1. Ti3TaSi3Ge (space group Pmm2, #25), Ta_Ge^0 center, pure-element reservoirs, 32-atom supercell: r2SCAN+SOC (remark: doubtful: it includes the strain energy of another functional's geometry) formation energy 0.70 eV
2. Cr3Si-type PtTi3, Hf_Ti center, 1 of 24 replaced: PBEsol substitution energy 0.26 eV
3. AlY2Si2 (space group Immm, #71), Ga_Si center, dopant: Ga, 16.7%: r2SCAN+rVV10 density of states within about 0.4 eV of the Fermi level 0.465 states/eV per atom
4. (001) β-beryllium oxide surface, 6.7 Å thick: PBEsol mean distance to the nearest neighbour 1.580 Å, distance between the film's outermost nuclei 5.345 Å, shortest distance between two atoms 1.558 Å